{"formula": "Si substituting for Mo at the coincidence interface of tetragonal MoSi2(110) with β-Si3N4(0001)", "case": "one antisite in an interface area of 0.53 nm², surface-cell ratio 3:1, relative rotation 29.9°, mismatch accommodated in Si3N4 (3.1%, 2.8%)", "xc": "PBEsol", "remark": "not checked against measurements; an idealized interface, with no sites tried inside the Si3N4; the two sides sheared, so it depends on the coverage", "impurity segregation energy at the most favourable site with respect to a substitutional lattice site in bulk MoSi2 (negative = exothermic) [eV]": -4.17}
{"formula": "S replacing Mo at the (112)[1-10] STGB in C11b MoSi2", "case": "1 solute atom per 0.82 nm²", "xc": "PBEsol", "remark": "not checked against measurements; the solute relaxes over 1 Å off that site", "impurity segregation energy at the most favourable site with respect to a substitutional lattice site in bulk MoSi2 (negative = exothermic) [eV]": -2.02}
{"formula": "C replacing Si at the coincidence heterointerface of the tetragonal polymorph of MoSi2, (110) face, and the Ti-terminated (111) face of TiN", "case": "most compressed Si site substituted (one solute per 0.71 nm²), 4:9 commensurate cells, misorientation 0.1°, TiN strains 0.9% and 0.6%", "xc": "r2SCAN", "remark": "not checked against measurements; an idealized interface, with no sites tried inside the TiN", "segregation energy relative to a substitutional site in bulk MoSi2 (negative = favorable segregation) [eV]": -1.57}